DFT results

- bare Mo(110) surface, reaction [C4H9O3P]H* + MoO2Cl2 → [C4H9O3P]MoOCl2(OH)* at a full inhibitor layer of butylphosphonic acid (bound by BuPO3H2 → PC4H10O3* + ½ H2; 5.9 per nm²), 1.54 nm² cell, gas at 10 Pa: transition-state theory on r²SCAN+rVV10 (remark: not checked against measurements; a higher saddle may lie on the way; the adsorbed precursor is ionized, so this holds only at about one per cell; with estimated vibrations) log10 of the site-normalized net reaction rate in s⁻¹ at 250 °C, with competing channels neglected -19.6, log10 of the site-normalized net reaction rate in s⁻¹ at 400 °C, with competing channels neglected -15.5, log10 of the site-normalized net reaction rate in s⁻¹ at 550 °C, with competing channels neglected -12.8
- OH-terminated amorphous SiO2 (4.1 OH nm⁻²), reaction O-H* + HfCpCl3 → O-HfCl3* + CpH (HfCpCl3 = trichloro(cyclopentadienyl)hafnium) at a full inhibitor layer of bis(dimethylamino)dimethylsilane (bound by SiMe2(NMe2)2 + H* → SiC4H12N* + C2H7N; 2.1 per nm²), less one molecule per cell,, 1.45 nm² cell, gas at 10 Pa: transition-state theory on ωB97M-V//r²SCAN+rVV10 (remark: not checked against measurements; one patch of a glass that a learned potential made; the reference layer relaxed to a lower form; the slab has a lower form; with estimated vibrations) log10 of the site-normalized net reaction rate in s⁻¹ at 150 °C, with competing channels neglected -12.8, log10 of the site-normalized net reaction rate in s⁻¹ at 250 °C, with competing channels neglected -10.9, log10 of the site-normalized net reaction rate in s⁻¹ at 350 °C, with competing channels neglected -9.5
- bare Cu(111) surface, reaction RuO4 → RuO4* (between the inhibitors) at a full inhibitor layer of benzotriazole (bound by benzotriazole → C6H4N3* + ½ H2; 4.7 per nm²), 1.48 nm² cell, gas at 10 Pa: transition-state theory on r²SCAN+rVV10 (remark: not checked against measurements; from a constrained structure, not a true saddle; the adsorbed precursor is ionized, so this holds only at about one per cell; the inhibitors move aside, over an unknown barrier; the top may be a constrained point on the way into the layer; with estimated vibrations) log10 of the site-normalized net reaction rate in s⁻¹ at 150 °C, with competing channels neglected -8.2, log10 of the site-normalized net reaction rate in s⁻¹ at 250 °C, with competing channels neglected -6.5, log10 of the site-normalized net reaction rate in s⁻¹ at 350 °C, with competing channels neglected -5.3
- a-Si3N4 surface bearing 4.3 NH2 groups and 4.3 NH groups per nm², reaction Mo(CO)6 → MoC6O6(NH2)* (in which the surface's Si-N bond parts, with what it took from the surface in brackets) at a full inhibitor layer of butyltrihydroxysilane (bound by Si(nBu)(OH)3 + NH2* → SiC4H11O3* + NH3; 3.4 per nm²), 1.16 nm² cell, gas at 10 Pa: transition-state theory on r²SCAN+rVV10 (remark: not checked against measurements; from a constrained structure, not a true saddle; its edge-sharing tetrahedra may be unusually reactive; one patch of a glass that a learned potential made; the final products' energy is unknown; the slab has a lower form; with estimated vibrations) log10 of the site-normalized net reaction rate in s⁻¹ at 150 °C, with competing channels neglected -45.8, log10 of the site-normalized net reaction rate in s⁻¹ at 250 °C, with competing channels neglected -37.1, log10 of the site-normalized net reaction rate in s⁻¹ at 350 °C, with competing channels neglected -31.2
- bare W(110) surface, reaction HfCp2Me2 → Hf(C5H5)2Me* + Me* (HfCp2Me2 = bis(cyclopentadienyl)dimethylhafnium) at a full inhibitor layer of acetic acid (bound by AcOH → C2H3O2* + ½ H2; 7.4 per nm²), less one molecule per cell,, 1.48 nm² cell, gas at 10 Pa: transition-state theory on optB88-vdW//r²SCAN+rVV10 (remark: not checked against measurements; from a constrained structure, not a true saddle; the final products' energy is unknown; the inhibitors move aside, over an unknown barrier; with estimated vibrations) log10 of the site-normalized net reaction rate in s⁻¹ at 150 °C, with competing channels neglected -62.0, log10 of the site-normalized net reaction rate in s⁻¹ at 250 °C, with competing channels neglected -50.9, log10 of the site-normalized net reaction rate in s⁻¹ at 350 °C, with competing channels neglected -43.4
- amorphous HfO2 with 6.7 F per nm², reaction MoF6 → MoF5* + F* (with one of the surface's O pulled off it and onto the Mo in the product's settled form), 1.19 nm² cell, gas at 10 Pa: transition-state theory on rev-vdW-DF2//r²SCAN+rVV10 (remark: this method missed its lab check on sticking probabilities; includes a rearrangement of the surface; one patch of a glass that a learned potential made; the product can fall back, so it assumes a further step that takes 1 s; the slab has a lower form) log10 of the site-normalized net reaction rate in s⁻¹ at 150 °C, with competing channels neglected 4.2, log10 of the site-normalized net reaction rate in s⁻¹ at 250 °C, with competing channels neglected 4.0, log10 of the site-normalized net reaction rate in s⁻¹ at 350 °C, with competing channels neglected 1.7, log10 of the site-normalized net reaction rate in s⁻¹ at 450 °C, with competing channels neglected -0.2
- bare Ru(0001) surface, reaction Hf(NMe2)4 → Hf(NMe2)3* + NMe2* (Hf(NMe2)4 = tetrakis(dimethylamido)hafnium) at a full inhibitor layer of hexanethiol (bound by HexSH → C6H13S* + ½ H2; 5.7 per nm²), less one molecule per cell,, 1.57 nm² cell, gas at 10 Pa: transition-state theory on r²SCAN+rVV10 (remark: not checked against measurements; a structure isn't fully relaxed; from a constrained structure, not a true saddle; the final products' energy is unknown; with estimated vibrations) log10 of the site-normalized net reaction rate in s⁻¹ at 150 °C, with competing channels neglected -74.4, log10 of the site-normalized net reaction rate in s⁻¹ at 250 °C, with competing channels neglected -61.5, log10 of the site-normalized net reaction rate in s⁻¹ at 350 °C, with competing channels neglected -52.7
- OH-terminated amorphous Al2O3 (7.2 OH nm⁻²), reaction AlMe3 → AlMe2* + Me* (AlMe3 = trimethylaluminium) at a full inhibitor layer of aniline (bound by aniline + OH* → C6H6N* + H2O; 4.5 per nm²), 1.11 nm² cell, gas at 10 Pa: transition-state theory on optB88-vdW//r²SCAN+rVV10 (remark: not checked against measurements; from a constrained structure, not a true saddle; in the adsorbed product the ligand only bridges to the surface; one patch of a glass that a learned potential made; the product can fall back, so it assumes a further step that takes 1 s; the slab has a lower form; with estimated vibrations) log10 of the site-normalized net reaction rate in s⁻¹ at 150 °C, with competing channels neglected -34.4, log10 of the site-normalized net reaction rate in s⁻¹ at 250 °C, with competing channels neglected -30.8, log10 of the site-normalized net reaction rate in s⁻¹ at 350 °C, with competing channels neglected -28.4
- OH-terminated amorphous Ta2O5 (4.7 OH nm⁻²), reaction RuCpEt(CO)2 → Ru(C5H5)Et(CO)* + CO (RuCpEt(CO)2 = dicarbonyl(cyclopentadienyl)(ethyl)ruthenium), 1.27 nm² cell, gas at 10 Pa: transition-state theory on rev-vdW-DF2//r²SCAN+rVV10 (remark: this method missed its lab check on sticking probabilities; one patch of a glass that a learned potential made; the saddle may be that of another motion; the slab has a lower form; with estimated vibrations) log10 of the site-normalized net reaction rate in s⁻¹ at 150 °C, with competing channels neglected -17.3, log10 of the site-normalized net reaction rate in s⁻¹ at 250 °C, with competing channels neglected -14.4, log10 of the site-normalized net reaction rate in s⁻¹ at 350 °C, with competing channels neglected -12.4, log10 of the site-normalized net reaction rate in s⁻¹ at 450 °C, with competing channels neglected -10.9
- Cu2O(100) with 5.6 bridging OH per nm² (a model of copper's native oxide), reaction Ta(NMe2)5 → Ta(NMe2)4* + NMe2* (with further changes of bonds; Ta(NMe2)5 = pentakis(dimethylamido)tantalum), 1.43 nm² cell, gas at 10 Pa: transition-state theory on optB88-vdW//r²SCAN+rVV10 (remark: r2SCAN+rVV10 missed its lab check on sticking probabilities; other bonds change too; the product can fall back, so it assumes a further step that takes 1 s; the saddle may be that of another motion; with estimated vibrations) log10 of the site-normalized net reaction rate in s⁻¹ at 150 °C, with competing channels neglected 3.0, log10 of the site-normalized net reaction rate in s⁻¹ at 250 °C, with competing channels neglected 1.6, log10 of the site-normalized net reaction rate in s⁻¹ at 350 °C, with competing channels neglected -0.7, log10 of the site-normalized net reaction rate in s⁻¹ at 450 °C, with competing channels neglected -2.9
- native oxide of Co metal (wurtzite CoO(0001) model, 5.7 bridging OH groups per nm²), reaction Ru(tmm)(CO)3 → C7H5O3Ru* + H* (by C-H scission, and then H2O leaves to the gas; Ru(tmm)(CO)3 = tricarbonyl(trimethylenemethane)ruthenium) at a full inhibitor layer of acetic acid (bound by AcOH + OH* → C2H3O2* + H2O; 5.7 per nm²), less one molecule per cell,, 1.40 nm² cell, gas at 10 Pa: transition-state theory on rev-vdW-DF2//r²SCAN+rVV10 (remark: not checked against measurements; from a constrained structure, not a true saddle; the highest top is that of the by-product's leaving; the true top may be higher; this method nearly closes the oxide's gap; with estimated vibrations) log10 of the site-normalized net reaction rate in s⁻¹ at 150 °C, with competing channels neglected -16.7, log10 of the site-normalized net reaction rate in s⁻¹ at 250 °C, with competing channels neglected -13.6, log10 of the site-normalized net reaction rate in s⁻¹ at 350 °C, with competing channels neglected -11.5
- bare TiN(100) surface, reaction Mo(PhEt)2 → C16H19Mo* + H* (by C-H scission, on the surface's metal atoms; Mo(PhEt)2 = bis(ethylbenzene)molybdenum) at a full inhibitor layer of pyridine (bound by pyridine → C5H4N* + ½ H2; 4.5 per nm²), 1.78 nm² cell, gas at 10 Pa: transition-state theory on optB88-vdW//r²SCAN+rVV10 (remark: not checked against measurements; a structure isn't fully relaxed; its electronic state is in doubt; other bonds change too; the inhibitors move aside, over an unknown barrier; with estimated vibrations) log10 of the site-normalized net reaction rate in s⁻¹ at 150 °C, with competing channels neglected -22.0, log10 of the site-normalized net reaction rate in s⁻¹ at 250 °C, with competing channels neglected -18.2, log10 of the site-normalized net reaction rate in s⁻¹ at 350 °C, with competing channels neglected -15.5